First-principles data

r2SCAN predicts that a neutral Ge vacancy (site 5 of 6) in Ge6Si (C2/m) (42-atom cell) (remark: doubtful: the moment doesn't fit the electron count, so bands are partly filled on this k-mesh) has a total magnetic moment per cell of 0.646 Bohr magnetons and a maximum site-projected spin moment of 0.087 Bohr magnetons.

rVV10 gives FeB-type TiSi (Pnma) (remark: doubtful: it includes the strain energy of another functional's geometry) a ΔHf of -0.66 eV per atom. Experimentally, TiSi (Pnma) has a formation enthalpy of -159 kJ/mol.

PBEsol gives Ga1 Li1 Mg2(110) (No. 225) (film thickness 9.2 Å) (remark: doubtful: it includes the strain energy of another functional's geometry) a surface energy γ of 0.68 J m⁻².

r2SCAN gives a neutral ruthenium monovacancy in Al4 Cu1 Ru1 (No. 166) (24-atom simulation cell) a DOS within ~0.4 eV of EF of 0.381 states/eV per atom.

HSE06@PBE gives ordered ZnSe0.25Te0.75 (No. 38) a theoretical largest gap near EF of 1.531 eV and a theoretical energy separation between the highest filled and lowest empty states of 1.531 eV.

PBEsol predicts that sulfur at the phosphorus position in As2 In3 P1 (No. 156) (substituted fraction x = 1/4) has a substitution energy E_sub of -0.16 eV.

PBEsol gives iron at the manganese position (site 1 of 2) in manganese(II,III) oxide (No. 141) (substituted fraction x = 1/12) a substitution energy E_sub of 0.72 eV.

PBE predicts that a neutral tellurium antisite on the zinc site (site 3 of 3) in ordered Hg0.5Zn0.5Te (No. 156) (36-atom simulation cell) has a theoretical energy separation between the highest filled and lowest empty states of 0.000 eV.

LDA predicts that TiCoCuAl (Pmm2) has a DOS within ~0.2 eV of EF of 0.765 states/eV per atom and an average Fermi velocity of 3.112 10⁵ m/s.

LDA predicts that C1 N2 Ti2 V1(11-20) (No. 156) (film thickness 4.4 Å) (remark: doubtful: it includes the strain energy of another functional's geometry) has a surface energy γ of 3.52 J m⁻².

r2SCAN+D3(BJ) predicts that gallium at the tin position in tin(IV) fluoride (No. 139) (substituted fraction x = 1/5) has a total magnetic moment per cell of 1 Bohr magnetons and a maximum site-projected spin moment of 0.248 Bohr magnetons.

r2SCAN+D3(BJ)-ATM gives a nanosheet of O4 Sn3 Zn1 (No. 107) (N = 2 layers) a hole effective mass mh* harmonically averaged over directions of 0.989 m0.

PBE predicts that a neutral nickel antisite on the arsenic site in pyrite-type nickel diarsenide (No. 205) (24-atom simulation cell) has a mean outward relaxation of the nearest neighbours around the defect of -0.113 angstrom and a maximum change in position of a host atom of 0.688 angstrom.

rSCAN predicts that Pb5Se3Te2 (C2/m) (remark: doubtful: it includes the strain energy of another functional's geometry) has a ΔHf of -0.60 eV per atom.

PBEsol gives a (001) film of TiO2 (about 14 Å thick, with S for the outermost O) an average nearest-neighbor distance of 1.871 angstrom, a height difference Δz between the highest and lowest atoms of 13.73 angstrom and a nearest-neighbor distance between a substituted site and the rest of the film of 2.283 angstrom.

r2SCAN predicts that the (100) surface of TiTaSi4 (C2/m) (20.4 Å film) has an average nearest-neighbor distance of 2.515 angstrom, a slab thickness between the outermost nuclei of 19.00 angstrom and a minimum nearest-neighbour distance of 2.361 angstrom.

PBE gives copper at the cobalt position in Co1 Ni1 Pd2 (No. 123) (x_Cu = 12.5%) an a-axis lattice constant of 3.834 angstrom, a cell length c of 3.630 angstrom, an average distance from the impurity site to the 12 nearest atoms of 2.684 angstrom and a change in average atomic volume of 0.166 %.

SevenNet-l3i5 (machine-learned potential) gives La1 Lu1 O7 Zr2 (No. 74) a volume of 13.9 Å³ per atom.

PET-OMat-S (machine-learned potential) gives Cr1 W3 (No. 225) an arithmetic mean of the Voigt and Reuss shear moduli of 123.8 GPa, a Young's modulus E in the Hill approximation of 322.4 GPa, a highest Gamma-point phonon wavenumber of the calculated cell of 235.7 cm-1, a ΔH_mix from the Im-3m end members Cr and W of 63.77 meV per atom, a νH of 0.302 and a longitudinal sound velocity vl (polycrystalline) of 5.130 km/s.

r2SCAN gives a (110) slab of Ag2 La1 Mg1 (~10 Å thick, indexed on the ordered crystal's axes) a work function of 2.64 eV.

r2SCAN gives phosphorus at the oxygen position in Bi1 Li2 Nb1 O6 (No. 148) (x_P = 16.7%) a theoretical largest gap near EF of 1.091 eV and a theoretical energy separation between the highest filled and lowest empty states of 1.091 eV.

PBE predicts that a neutral Sc vacancy in Y3ScCu4 (Im-3m) (32-atom cell) has a DOS within ~0.4 eV of EF of 0.771 states/eV per atom.

PBEsol predicts that iron at the zinc position (site 2 of 2) in ordered Mg0.2Zn0.8O (No. 44) (x_Fe = 25%) (remark: doubtful: the moment doesn't fit the electron count, so bands are partly filled on this k-mesh) has a total magnetic moment per cell of 4.16 Bohr magnetons and a maximum site-projected spin moment of 3.544 Bohr magnetons.

PBEsol gives Ru2 Ta1 Ti1(110) (No. 123) (film thickness 6.5 Å) (remark: doubtful) a DOS within ~0.2 eV of EF of 0.764 states/eV per atom.